Calculated properties

r2SCAN predicts that Ti₅CoSb₂ [#140] has a ΔH_f of -0.47 eV atom⁻¹.